Calculated properties

Lu2CrO6 (lutetium chromium oxide) [I-42m, #121], [110], [001] shear strain component = +3% by DFT-r2SCAN => low-frequency dielectric constant 12
HfZrB4 (hafnium zirconium boride) [P6/mmm, #191], at the lattice parameters of HfTaB4 by TM => electronic density of states near the Fermi level (within about 0.2 eV) 0.093 states/eV per atom
ZrIr2Zn [P4/mmm], +0.75% biaxial strain in the (110) plane by PET-OMat-S (machine-learned potential) (remark: without LO-TO splitting) => highest phonon wavenumber at q = 0 (without LO–TO splitting) 207 cm^-1
TiNiSb (titanium nickel antimonide) [P4/nmm, #129] by LAK => electronic density of states near the Fermi level (within about 0.2 eV) 0.608 states/eV per atom
SnClBr3 [Cc] by r2SCAN+D3(BJ) => avg. NN distance at the Sn site (6 neighbors) 2.619 angstrom
LaGaSe2 (lanthanum gallium selenide) [P21, #4] by optB88-vdW => electron effective mass 0.39 m₀
NaInSe2 (sodium indium selenide) [P-3m1, #164], (0001)-plane biaxial strain: -1% by DFT-PBEsol (remark: doubtful) => relative permittivity ε_r (electronic contribution, averaged over directions) 7.673, directionally averaged long-wavelength refractive index 2.770
YZr2N3 (yttrium zirconium nitride) [I4/mmm, #139], +1% biaxial strain in (001), no Poisson relaxation by DFT-HSE06 (remark: without LO-TO splitting) => highest phonon wavenumber at q = 0 (without LO–TO splitting) 516 cm^-1